Calculated properties

Compound  Space group  System  Theory  Surface formation energy [J/m^2]
tetragonal Mg$_{3}$Pt$_{17}$Ga$_{4}$(001) surface  I4/mmm, tetragonal  -  r²SCAN  1.30
tetragonal NiCu$_{2}$Zn$_{2}$(107) surface  I4/mmm, tetragonal  no spin  r²SCAN  1.51
orthorhombic Pt$_{11}$Ge$_{6}$(001) surface  C222, orthorhombic  -  r²SCAN  1.18
tetragonal CsLaIr$_{4}$Ge$_{4}$(001) surface  P4/nmm, tetragonal  -  PBEsol  0.31
hexagonal Mg$_{2}$CuZn$_{3}$(11-21) surface  P6$_{3}$/mmc, hexagonal  -  r²SCAN  1.28
tetragonal CuGa$_{4}$As$_{3}$S$_{2}$(001) surface  I-4m2, tetragonal  -  r²SCAN  0.39
cubic Be$_{6}$SiCl$_{4}$F$_{12}$(411) surface  I-43m, cubic  -  r²SCAN  0.63
TiGaAl2  I4/mmm  (110) surface  r²SCAN  1.78
cubic Mn$_{5}$O$_{8}$(100) surface  P4$_{3}$32, cubic  -  r2SCAN+U  1.05
cubic CuSe(311) surface  F-43m, cubic  -  r²SCAN  0.47
cubic Nb$_{6}$PdAu(211) surface  Pm-3, cubic  -  r²SCAN  2.32
Zr2CrAl3  R-3m  (21-31) surface  r²SCAN  1.87
monoclinic Ti$_{5}$V$_{4}$C$_{6}$(100) surface  P2$_{1}$/m, monoclinic  -  r²SCAN  2.31
triclinic PbLa$_{3}$Sb$_{4}$Se$_{4}$S$_{8}$(10-1) surface  P1, triclinic  -  r2SCAN+rVV10  0.38
hexagonal VN(10-10) surface  P6$_{3}$/mmc, hexagonal  -  r²SCAN  2.47
orthorhombic ZrWMn(112) surface  Imma, orthorhombic  -  r²SCAN  2.56
antifluorite Rb2Se  Fm-3m  (331) surface  r2SCAN+rVV10  0.27
monoclinic Sr$_{3}$LaZr$_{4}$AsO$_{11}$(010) surface  P2$_{1}$, monoclinic  -  r²SCAN  1.26
hexagonal Zr$_{2}$SiAs(20-21) surface  P6$_{3}$/mmc, hexagonal  -  r²SCAN  1.34
tetragonal Ni(NO$_{3}$)$_{2}$(110) surface  I4$_{1}$/a, tetragonal  -  r2SCAN+U+rVV10  0.40
tetragonal PtSn$_{2}$O$_{6}$(100) surface  P4$_{2}$/mnm, tetragonal  -  r2SCAN+rVV10  1.91
monoclinic Pd$_{2}$ZnSi(001) surface  P2$_{1}$, monoclinic  -  r²SCAN  1.19
orthorhombic LiThCu$_{4}$(001) surface  Cmmm, orthorhombic  -  r²SCAN  1.21
orthorhombic Ta$_{11}$Pd$_{20}$Hg$_{8}$(001) surface  Imm2, orthorhombic  -  r2SCAN+rVV10  0.46